Simulation summary

compound & system & functional & remark & result \\
\hline
neutral Cr atom interacting with a neutral W atom in vacuum & lowest-energy electronic solution found, classical scattering integral over the repulsive part of the pair potential, energy as ECM & scalar-relativistic ωB97M-V & not checked against measurements & σm at 100 eV 3.79 Å²; σm at 300 eV 2.55 Å²; σm at 1000 eV 1.50 Å²; σm at 3000 eV 0.826 Å² \\
reduced-density amorphous InGaZnO4 (ρ = 5.53 g cm⁻³) & O atom (bonded to 1 In, 1 Ga and 1 Zn; 2.76 Å from the defect) at interstitial H (charge -1; as H on metal; nearest metals Zn at 1.6 Å, Zn at 1.7 Å, In at 2.3 Å, Ga at 3.3 Å and Zn at 3.5 Å) & r2SCAN & such values missed their lab check; a learned potential made the glass; usually not the lowest form at this charge & ¹⁷O quadrupolar coupling constant C_Q 5.79 MHz; asymmetry ηQ of the quadrupole coupling tensor 0.57 \\
neutral Si atom interacting with a neutral Ru atom in vacuum & unrestricted formalism, lowest electronic state obtained & scalar-relativistic ωB97M-V & unlike r2SCAN's & net number of unpaired electrons at 0.5 Å 0.00; net number of unpaired electrons at 1.5 Å 0.00 \\
[HfF2(OH)2(H2O)2] = [HfF2(OH)3(H2O)]⁻ + H⁺ in aqueous solution & - & PBE0-D3(BJ)/SMD//B3LYP-D4 with 12 explicit outer waters & the same calculation in ωB97M-V/SMD missed its lab check; the method's mean absolute error on like measurements is 2.2 log units & pKa (25 °C) 3.2 \\